## La2Mg4NiPd (Amm2)
r²SCAN results
optical reflectivity R at 450 nm: 57 %
optical reflectivity R at 550 nm: 64 %
optical reflectivity R at 633 nm: 64 %
optical reflectivity R at 650 nm: 63 %